superlattice of alternating (001) layers of perovskite BaTiO3 and BaSnO3, alternating 3 and 1 cation planes, zero stress | DFT (PBEsol) (remark: not checked against measurements) | energy measured from the phase-separated perovskites 0.75 BaTiO3 + 0.25 BaSnO3 9.1 meV per formula unit